First-principles data

Q: What does PBEsol on r2SCAN geometries give for an extra Be atom in amorphous Ta4N5 (relaxed from the largest voids, mean over sites) (remark: the same calculation in r2SCAN missed its lab check; a learned potential made the glass; an estimate, as the glass settled further at some sites; single hops understate the barrier to diffusion)?
A: The saddle-point solution energy of the lowest-barrier hop vs. bulk Be is 0.44 eV.

Q: What does LAK on r2SCAN geometries give for a Zn atom (bonded to 4 O; to 5 O without the defect; 2.24 Å from the defect) at an O vacancy (charge +2; the missing O was bonded to 1 In and 3 Zn; nearest metals Zn at 2.2 Å, In at 2.3 Å, Zn at 2.3 Å, Zn at 2.5 Å and Zn at 3.3 Å) in amorphous indium-zinc oxide (1:5 In:Zn) (remark: such values missed their lab check; a learned potential made the glass; the sign means little, as η is near 1)?
A: The zinc-67 quadrupolar coupling C_Q is 20.4 MHz.

Q: What does HSE06 ΔSCF on r2SCAN geometries give for Al on Si's site next to N on C's site in 4H-SiC [P63mc] (4H polytype, charge 0, on the Si site with 4 C at 1.88 to 1.89 Å and the C site with 4 Si at 1.88 to 1.90 Å, atom: C with 3 Si at 1.84 to 1.86 Å and 1 Al at 1.96 Å, 2.0 Å from the defect) (remark: such values missed their lab check)?
A: The ΔEB(C 1s) relative to the same site in the perfect lattice is -0.62 eV and the C 1s core-level shift with respect to the site-averaged pristine bulk value is -0.64 eV.

Q: What does RPBE ΔSCF on r2SCAN+rVV10 geometries give for an O atom (bonded to C, and to 2 Ta of the surface) of intact adsorbed hexafluoroacetylacetone (enol) on pristine Ta(110) (coverage 0.81 per nm²) (remark: its lab check passed, but had no case like this)?
A: The EB(O 1s) (EF = 0, calibrated to one experimental line) is 531.89 eV.

Q: What does r2SCAN+rVV10 give for a free-standing (0001) film of 7 cation layers cut from wurtzite (P63mc) ZnO (2×2 cell, with 2 × (OH⁻ added on the positive face and H⁺ added on the negative face), doped with 1 In for Zn and 1 N for O per 36 Å² cell, dopants in the outermost cation layer at the polarization's negative face) (remark: not checked against measurements)?
A: The layer-resolved mean bond-vector change on doping, cation layer 1 from the positive polar surface is 0.00 angstrom, the layer-resolved mean bond-vector change on doping, cation layer 2 from the positive polar surface is 0.00 angstrom, the layer-resolved mean bond-vector change on doping, cation layer 3 from the positive polar surface is 0.00 angstrom, the layer-resolved mean bond-vector change on doping, cation layer 4 from the positive polar surface is 0.00 angstrom, the layer-resolved mean bond-vector change on doping, cation layer 5 from the positive polar surface is 0.01 angstrom and the layer-resolved mean bond-vector change on doping, cation layer 6 from the positive polar surface is 0.02 angstrom.

Task: estimate the RPBE//rev-vdW-DF2 result for the reaction Sc(Me-amd)Cp2* → ScCp2* + Me-amd* on Al/Sc-terminated Al3Sc(111) precovered with 6.9 H per nm² (2.03 nm² cell, Me-amd: N,N'-dimethylacetamidinate) (remark: the search may have missed a lower arrangement of the layer; only an estimate, as no saddle converged; further bonds break past the saddle; the reactant is unbound in this method, so this means little).
Answer: forward barrier Ea,fwd, referenced to the adsorbed reactant 1.92 eV

Task: estimate the PBEsol ΔSCF on HSE06 geometries result for an O atom (bonded to 3 Al at 1.78 to 1.95 Å; 2.8 Å from the defect's centre; 2.8 Å into the amorphous Al2O3 from the interface) at an O vacancy (charge 0; 4.2 Å into the amorphous Al2O3 from the interface) in a stack of amorphous ZrO2 on amorphous Al2O3 (remark: atoms' shifts narrowly missed their lab check; one small model of the interface).
Answer: O 1s CLS vs. the same atom with the defect absent 0.03 eV, O 1s chemical shift due to initial-state effects, relative to the same atom in the defect-free system 0.18 eV and final-state relaxation contribution to the O 1s BE shift vs. the same atom with no defect -0.15 eV

Q: What does transition-state theory on RPBE give for a rhenium adatom on aluminum (111) (remark: the same calculation in r2SCAN+rVV10 missed its lab check on barriers; the adatom is metastable, as it's lower once it enters or rearranges the surface; functionals disagree on its spin; the prefactor is assumed, and may be tenfold off; only a scale, as the barrier is under 3 kT)?
A: The rate per path of the adatom exchange mechanism with a surface-layer atom at 100 °C is 4.7e+11 s⁻¹, the rate per path of the adatom exchange mechanism with a surface-layer atom at 250 °C is 1.5e+12 s⁻¹ and the rate per path of the adatom exchange mechanism with a surface-layer atom at 400 °C is 3e+12 s⁻¹.

Q: What does ωB97X-D3(BJ) give for gaseous Ge(hmds)2⁺ (doublet, cation of: bis(bis(trimethylsilyl)amido)germanium)?
A: The zero-point energy EZP is 12.587 eV.

Task: estimate the r2SCAN result for an O atom (of a hydroxyl; neighbours Ga at 1.84 Å (which has 4 O), Zn at 2.05 Å (4 O); H at 0.981 Å; 0.98 Å from the defect) at interstitial H (charge +1; as a hydroxyl; nearest metals Ga at 2.4 Å, Zn at 2.5 Å, Ga at 3.1 Å, Ga at 3.2 Å and Ga at 3.3 Å) in amorphous In-Ga-Zn-O (In:Ga:Zn = 1:4:1) (remark: such values missed their lab check; a learned potential made the glass; includes a lasting rearrangement of the glass).
Answer: ¹⁷O NMR quadrupolar coupling parameter C_Q 7.58 MHz and quadrupole asymmetry parameter η 0.65

Q: What does r2SCAN give for a Ga–Y defect pair (Ga_Al–Y_Al) in alpha-aluminium oxide (charge 0)?
A: The O Bader charge (mean of 3 atoms, 1.6 Å from defect centre) is -1.56 e, the O Bader charge (mean of 6 atoms, 2.9 Å from defect centre) is -1.59 e, the Al Bader charge (mean of 5 atoms, 2.9 Å from defect centre) is 2.52 e and the O Bader charge (mean of 2 atoms, 4.6 Å from defect centre) is -1.68 e.

Task: estimate the ωB97X-D3(BJ) result for the exit-channel complex of the gas-phase MoO2Cl2 + In(CH3)3 → MoO2(CH3)Cl + In(CH3)2Cl ligand exchange (singlet).
Answer: entropy relative to the separated reactants at 298 K and 1 bar -180.8 J/(mol K), d(O–In) of the additional bond between the reactants 2.28 angstrom, MBO of the extra O–In bond between the two reactants 0.25 and sum of Hirshfeld charges on the atoms of the first reactant -0.22 e